Within Ziman's formula (on r2SCAN's electron-phonon coupling, with PBEsol's spin-orbit correction), Th2CN (space group R-3m) (spin-orbit: if heavy) is found to have a temperature coefficient of the phonon-limited resistivity at room temperature (r2SCAN, with any spin-orbit correction) of 0.408 % per K.
Within Ziman's formula (on r2SCAN's electron-phonon coupling, with PBEsol's spin-orbit correction), Mo4P3Te2 (space group R-3m) is found to have a temperature coefficient of the phonon-limited resistivity at room temperature (r2SCAN, with any spin-orbit correction) of 0.386 % per K.
W2C (space group Pbcn) was studied in Ziman's formula (on r2SCAN's electron-phonon coupling, with PBEsol's spin-orbit correction), where its temperature coefficient of the phonon-limited resistivity at room temperature (r2SCAN, with any spin-orbit correction) equals 0.380 % per K.
In6Au3Cs (space group R-3m) (spin-orbit: if heavy) was studied in Ziman's formula (on r2SCAN's electron-phonon coupling, with PBEsol's spin-orbit correction), where its temperature coefficient of the phonon-limited resistivity at room temperature (r2SCAN, with any spin-orbit correction) equals 0.342 % per K.
Zr3C2Bi (space group P63/mmc) (spin-orbit: if heavy) was studied in Ziman's formula (on r2SCAN's electron-phonon coupling, with PBEsol's spin-orbit correction), where its temperature coefficient of the phonon-limited resistivity at room temperature (r2SCAN, with any spin-orbit correction) equals 0.376 % per K.
Within Ziman's formula (on r2SCAN's electron-phonon coupling, with PBEsol's spin-orbit correction), TiHf2B6 (space group P6/mmm) (spin-orbit: if heavy) is found to have a temperature coefficient of the phonon-limited resistivity at room temperature (r2SCAN, with any spin-orbit correction) of 0.522 % per K.
Pt3Zn2Ga (space group P4/mmm) (spin-orbit: if heavy) was studied in Ziman's formula (on r2SCAN's electron-phonon coupling, with PBEsol's spin-orbit correction), where its temperature coefficient of the phonon-limited resistivity at room temperature (r2SCAN, with any spin-orbit correction) equals 0.346 % per K.
CdHf2C (space group P63/mmc) (spin-orbit: if heavy) was studied in Ziman's formula (on r2SCAN's electron-phonon coupling, with PBEsol's spin-orbit correction), where its temperature coefficient of the phonon-limited resistivity at room temperature (r2SCAN, with any spin-orbit correction) equals 0.381 % per K.
Within Ziman's formula (on r2SCAN's electron-phonon coupling, with PBEsol's spin-orbit correction), Zr2AsTe (space group P63/mmc) (spin-orbit: if heavy) is found to have a temperature coefficient of the phonon-limited resistivity at room temperature (r2SCAN, with any spin-orbit correction) of 0.353 % per K.
Within Ziman's formula (on r2SCAN's electron-phonon coupling, with PBEsol's spin-orbit correction), TlOsOBr4 (space group C2/m) is found to have a temperature coefficient of the phonon-limited resistivity at room temperature (r2SCAN, with any spin-orbit correction) of 0.403 % per K.
Au2Li (space group R-3m) (spin-orbit: if heavy) was studied in Ziman's formula (on r2SCAN's electron-phonon coupling, with PBEsol's spin-orbit correction), where its temperature coefficient of the phonon-limited resistivity at room temperature (r2SCAN, with any spin-orbit correction) equals 0.348 % per K.
Pt6SbAsTe2 (space group R3m) (spin-orbit: if heavy) was studied in Ziman's formula (on r2SCAN's electron-phonon coupling, with PBEsol's spin-orbit correction), where its temperature coefficient of the phonon-limited resistivity at room temperature (r2SCAN, with any spin-orbit correction) equals 0.345 % per K.
Within Ziman's formula (on r2SCAN's electron-phonon coupling, with PBEsol's spin-orbit correction), C36 Zn2Ta (space group P63/mmc) is found to have a temperature coefficient of the phonon-limited resistivity at room temperature (r2SCAN, with any spin-orbit correction) of 0.359 % per K.
Y3Te4 (space group R-3m) (spin-orbit: if heavy) was studied in Ziman's formula (on r2SCAN's electron-phonon coupling, with PBEsol's spin-orbit correction), where its temperature coefficient of the phonon-limited resistivity at room temperature (r2SCAN, with any spin-orbit correction) equals 0.343 % per K.
Within Ziman's formula (on r2SCAN's electron-phonon coupling, with PBEsol's spin-orbit correction), MoTa (space group Cmmm) is found to have a temperature coefficient of the phonon-limited resistivity at room temperature (r2SCAN, with any spin-orbit correction) of 0.369 % per K.
Lu3Pd7Au2 (space group P4/mmm) (spin-orbit: if heavy) was studied in Ziman's formula (on r2SCAN's electron-phonon coupling, with PBEsol's spin-orbit correction), where its temperature coefficient of the phonon-limited resistivity at room temperature (r2SCAN, with any spin-orbit correction) equals 0.352 % per K.
Within Ziman's formula (on r2SCAN's electron-phonon coupling, with PBEsol's spin-orbit correction), Ti2SnB (space group P63/mmc) (spin-orbit: if heavy) is found to have a temperature coefficient of the phonon-limited resistivity at room temperature (r2SCAN, with any spin-orbit correction) of 0.415 % per K.
Within Ziman's formula (on r2SCAN's electron-phonon coupling, with PBEsol's spin-orbit correction), ordered TaW0.5Mo1.5N (space group P4mm) (spin-orbit: if heavy) is found to have a temperature coefficient of the phonon-limited resistivity at room temperature (r2SCAN, with any spin-orbit correction) of 0.379 % per K.
Within Ziman's formula (on r2SCAN's electron-phonon coupling, with PBEsol's spin-orbit correction), Ge2Te3 (space group P-3m1) (spin-orbit: if heavy) is found to have a temperature coefficient of the phonon-limited resistivity at room temperature (r2SCAN, with any spin-orbit correction) of 0.342 % per K.
Within Ziman's formula (on r2SCAN's electron-phonon coupling, with PBEsol's spin-orbit correction), TaZrB4 (space group P6/mmm) (spin-orbit: if heavy) is found to have a temperature coefficient of the phonon-limited resistivity at room temperature (r2SCAN, with any spin-orbit correction) of 0.479 % per K.
Within Ziman's formula (on r2SCAN's electron-phonon coupling, with PBEsol's spin-orbit correction), Hf2ZrInB4 (space group P3m1) (spin-orbit: if heavy) is found to have a temperature coefficient of the phonon-limited resistivity at room temperature (r2SCAN, with any spin-orbit correction) of 0.408 % per K.
Within Ziman's formula (on r2SCAN's electron-phonon coupling, with PBEsol's spin-orbit correction), Th3Ni4Ge4 (space group Immm) is found to have a temperature coefficient of the phonon-limited resistivity at room temperature (r2SCAN, with any spin-orbit correction) of 0.351 % per K.
Au3Ag2Pd3 (space group I-4m2) (spin-orbit: if heavy) was studied in Ziman's formula (on r2SCAN's electron-phonon coupling, with PBEsol's spin-orbit correction), where its temperature coefficient of the phonon-limited resistivity at room temperature (r2SCAN, with any spin-orbit correction) equals 0.350 % per K.
Within Ziman's formula (on r2SCAN's electron-phonon coupling, with PBEsol's spin-orbit correction), Hf4InGaC2 (space group R3m) is found to have a temperature coefficient of the phonon-limited resistivity at room temperature (r2SCAN, with any spin-orbit correction) of 0.346 % per K.